First-principles data

Within band alignment (HSE06, as a correction to r²SCAN+rVV10), the (0001) facet of Mo2Te3Se [P3m1] (against: water) (remark: edges about 0.4 eV higher on a face of like energy) is found to have a height of the HSE06 conduction band edge above the water reduction level at pH 7 of -0.20 eV, a band-edge overpotential for oxygen evolution χ(O₂) at pH 7 (HSE06) of -0.04 eV and a lower of the HSE06 driving forces for hydrogen and oxygen evolution at pH 7 of -0.20 eV.

The (110) facet of AgMgGaTe3 [P-4] (against: water) was studied in band alignment (HSE06, as a correction to r²SCAN+rVV10), where its height of the HSE06 conduction band edge above the water reduction level at pH 7 equals -0.02 eV, its band-edge overpotential for oxygen evolution χ(O₂) at pH 7 (HSE06) equals 0.37 eV and its lower of the HER and OER driving forces at pH 7 for the most stable facet (HSE06) equals -0.02 eV.

Within band alignment (HSE06, as a correction to r²SCAN+rVV10), the (20-1) facet of bismuth tungstate (Bi2WO6) [C2/m] is found to have a height of the HSE06 conduction band edge above the water reduction level at pH 7 of -0.11 eV, a band-edge overpotential for oxygen evolution χ(O₂) at pH 7 (HSE06) of 2.11 eV and a lower of the HER and OER driving forces at pH 7 for the most stable facet (HSE06) of -0.11 eV.

Within band alignment (HSE06, as a correction to r²SCAN+rVV10), the (0001) facet of β-gallium(II) sulfide is found to have a height of the HSE06 conduction band edge above the water reduction level at pH 7 of 0.23 eV, a band-edge overpotential for oxygen evolution χ(O₂) at pH 7 (HSE06) of 0.72 eV and a lower of the HER and OER driving forces at pH 7 for the most stable facet (HSE06) of 0.23 eV.

The (11-1) surface of Mg2Si2AsP3 [C2] was studied in band alignment (HSE06, as a correction to r²SCAN+rVV10), where its height of the HSE06 conduction band edge above the water reduction level at pH 7 equals 0.13 eV, its band-edge overpotential for oxygen evolution χ(O₂) at pH 7 (HSE06) equals 0.54 eV and its lower of the HER and OER driving forces at pH 7 for the most stable facet (HSE06) equals 0.13 eV.

The (0001) facet of TmHI2 [P63/mmc] was studied in band alignment (HSE06, as a correction to r²SCAN+rVV10), where its height of the HSE06 conduction band edge above the water reduction level at pH 7 equals 1.53 eV, its band-edge overpotential for oxygen evolution χ(O₂) at pH 7 (HSE06) equals 0.89 eV and its lower of the HER and OER driving forces at pH 7 for the most stable facet (HSE06) equals 0.89 eV.

Within band alignment (HSE06, as a correction to r²SCAN+rVV10), the (10-10) facet of potassium phosphide (K3P) [P63/mmc] is found to have a height of the HSE06 conduction band edge above the water reduction level at pH 7 of 2.88 eV, a band-edge overpotential for oxygen evolution χ(O₂) at pH 7 (HSE06) of -3.11 eV and a lower of the HER and OER driving forces at pH 7 for the most stable facet (HSE06) of -3.11 eV.

Within band alignment (HSE06, as a correction to r²SCAN+rVV10), the (110) facet of zinc-blende ZnPo is found to have a height of the HSE06 conduction band edge above the water reduction level at pH 7 of -0.50 eV, a band-edge overpotential for oxygen evolution χ(O₂) at pH 7 (HSE06) of -0.19 eV and a lower of the HER and OER driving forces at pH 7 for the most stable facet (HSE06) of -0.50 eV.

Within band alignment (HSE06, as a correction to r²SCAN+rVV10), the (100) facet of antimony telluride (Sb2Te3) [Pnma] is found to have a height of the HSE06 conduction band edge above the water reduction level at pH 7 of -0.02 eV, a band-edge overpotential for oxygen evolution χ(O₂) at pH 7 (HSE06) of -0.58 eV and a lower of the HER and OER driving forces at pH 7 for the most stable facet (HSE06) of -0.58 eV.

Within band alignment (HSE06, as a correction to r²SCAN+rVV10), the (010) facet of RbBiO2 [C2/c] is found to have a height of the HSE06 conduction band edge above the water reduction level at pH 7 of 2.84 eV, a band-edge overpotential for oxygen evolution χ(O₂) at pH 7 (HSE06) of -1.11 eV and a lower of the HER and OER driving forces at pH 7 for the most stable facet (HSE06) of -1.11 eV.

Within band alignment (HSE06, as a correction to r²SCAN+rVV10), the (001) facet of tetragonal bismuth oxybromide [P4/nmm] is found to have a height of the HSE06 conduction band edge above the water reduction level at pH 7 of -0.55 eV, a band-edge overpotential for oxygen evolution χ(O₂) at pH 7 (HSE06) of 2.33 eV and a lower of the HER and OER driving forces at pH 7 for the most stable facet (HSE06) of -0.55 eV.

Within band alignment (HSE06, as a correction to r²SCAN+rVV10), the (11-1) facet of Ag2ZnGeTe3S [Cm] is found to have a height of the HSE06 conduction band edge above the water reduction level at pH 7 of -0.65 eV, a band-edge overpotential for oxygen evolution χ(O₂) at pH 7 (HSE06) of 0.02 eV and a lower of the HER and OER driving forces at pH 7 for the most stable facet (HSE06) of -0.65 eV.